intermetallic Mg3PtIn (Pmmn, no. 59) was studied in r²SCAN, where its NN Mg–Pt separation equals 2.65 Å and its NN Pt–In separation equals 2.68 Å.
Within r²SCAN, Cs2MgHF3 (Immm, no. 71) is found to have a NN Mg–F separation of 1.97 Å, a NN Mg–H separation of 2.12 Å and a NN Cs–F separation of 2.99 Å.
Within r2SCAN+rVV10, PoSe (P1, no. 1) is found to have a smallest selenium–selenium separation d_min of 2.42 Å and a NN Po–Se separation of 2.78 Å.
Within r²SCAN, Y8GeP3Se4 (R-3m) is found to have a NN Y–P separation of 2.80 Å, a NN Y–Ge separation of 2.82 Å and a NN Y–Se separation of 2.94 Å.
Within r²SCAN, Zr5Ga6 (Cmmm) is found to have a smallest gallium–gallium separation d_min of 2.34 Å and a NN Zr–Ga separation of 2.80 Å.
Within r²SCAN, barium calcium plutonium oxide (Ba2CaPuO6) (C2/m, no. 12) is found to have a NN Pu–O separation of 2.06 Å, a NN Ca–O separation of 2.31 Å and a NN Ba–O separation of 2.70 Å.
Within r2SCAN+rVV10, C22H28Ag2N4O10S2 (P-1, no. 2) is found to have a NN O–H separation of 0.97 Å, a NN C–H separation of 1.08 Å, a NN C–N separation of 1.34 Å, a smallest carbon–carbon separation d_min of 1.38 Å, a NN O–S separation of 1.46 Å and a NN Ag–N separation of 2.13 Å.
intermetallic MgPd7Au4 (P-1, no. 2) was studied in r²SCAN, where its NN Mg–Pd separation equals 2.78 Å, its smallest palladium–palladium separation d_min equals 2.78 Å and its NN Pd–Au separation equals 2.79 Å.
Within r²SCAN, BaNbF6 (R-3m) is found to have a NN Nb–F separation of 1.98 Å and a NN Ba–F separation of 2.77 Å.
Within r2SCAN+rVV10, C8H6Cl2O2 (P-1, no. 2) is found to have a NN C–H separation of 1.08 Å, a NN C–O separation of 1.21 Å, a smallest carbon–carbon separation d_min of 1.38 Å and a NN C–Cl separation of 1.73 Å.
KEu(CO3)2 (C2/c) was studied in r²SCAN, where its NN C–O separation equals 1.27 Å, its NN Eu–O separation equals 2.36 Å and its NN K–O separation equals 2.79 Å.
Within r²SCAN, intermetallic Fe6Ni5Rh (Cmmm, no. 65) is found to have a NN Fe–Ni separation of 2.49 Å, a smallest nickel–nickel separation d_min of 2.49 Å and a NN Fe–Rh separation of 2.56 Å.
SrLa3Ti4O12 (P1) was studied in r2SCAN+U, where its NN Ti–O separation equals 1.93 Å, its NN La–O separation equals 2.42 Å and its NN Sr–O separation equals 2.50 Å.
cobalt manganese oxide (CoMn5O12) (C2/m, no. 12) was studied in r2SCAN+U+rVV10, where its NN Co–O separation equals 1.89 Å and its NN Mn–O separation equals 1.90 Å.
Within r²SCAN, Rb3H6TeO6Cl3 (R-3c) is found to have a NN H–O separation of 0.98 Å, a NN Te–O separation of 1.93 Å, a NN H–Cl separation of 2.15 Å and a NN Rb–O separation of 3.01 Å.
Within r²SCAN, intermetallic MoNiPt6 (C2/m, no. 12) is found to have a NN Mo–Pt separation of 2.72 Å, a smallest platinum–platinum separation d_min of 2.73 Å and a NN Ni–Pt separation of 2.74 Å.
Within r²SCAN, plutonium vanadium nitride (PuV4N4) (I4/m, no. 87) is found to have a NN V–N separation of 1.97 Å and a NN Pu–N separation of 2.49 Å.
Ca2LaSi4 (Immm) was studied in r²SCAN, where its smallest silicon–silicon separation d_min equals 2.39 Å, its NN Ca–Si separation equals 3.08 Å and its NN La–Si separation equals 3.22 Å.
sodium cadmium zirconium oxide (Na3Cd2ZrO6) (C2/m, no. 12) was studied in r²SCAN, where its NN Zr–O separation equals 2.12 Å, its NN Cd–O separation equals 2.27 Å and its NN Na–O separation equals 2.37 Å.
Within r²SCAN, NaLi3MnN3 (R-3) is found to have a NN Mn–N separation of 1.69 Å, a NN Li–N separation of 1.98 Å and a NN Na–N separation of 2.57 Å.
Sr2Ti6O11N2 (Cm, no. 8) was studied in r²SCAN, where its NN Ti–O separation equals 1.76 Å, its NN Ti–N separation equals 1.80 Å and its NN Sr–O separation equals 2.54 Å.
intermetallic YZr2Ag (P4mm, no. 99) was studied in r²SCAN, where its NN Zr–Ag separation equals 2.99 Å, its smallest zirconium–zirconium separation d_min equals 3.13 Å and its NN Y–Ag separation equals 3.17 Å.
VPd9Ag2 (P4/mmm) was studied in r²SCAN, where its smallest palladium–palladium separation d_min equals 2.71 Å, its NN V–Pd separation equals 2.71 Å and its NN Pd–Ag separation equals 2.77 Å.
La4AsP3 (Cmmm, no. 65) was studied in r2SCAN+rVV10, where its NN La–P separation equals 3.02 Å and its NN La–As separation equals 3.06 Å.